{"compound": "Ba2CuPd5O8", "space_group": "P-4m2", "method": "r2SCAN meta-GGA", "calculated energy gap [eV]": 0.00}
{"compound": "Ca4AuSnN2", "space_group": "Amm2", "system": "(110) surface plane, 5.7 Å film", "method": "v2-sregTM", "calculated smallest direct gap [eV]": 0.302}
{"compound": "TlO3Cl", "space_group": "R3m", "system": "neutral Cl vacancy, 35-atom cell", "method": "GGA-PBEsol", "total spin moment m_s of the cell [Bohr magnetons]": 0.999}
{"compound": "TcP3", "space_group": "Pnma", "system": "(010) surface plane, 4.6 Å film", "method": "HISS", "calculated smallest direct gap [eV]": 1.214}